WTaSSe₃ (space group P3̄m1), neutral interstitial copper atom, 36-atom cell, μ_i = μ_i(pure element)
functional: rVV10
formation energy: 0.86 eV

Mg3IrZn8 (space group Cm), neutral Mg vacancy (next to 1 Ir, 3 Mg and 12 Zn), 36-atom cell, from the pure elements
functional: r2SCAN+SOC
remark: doubtful: it includes the strain energy of another functional's geometry
formation energy: 1.11 eV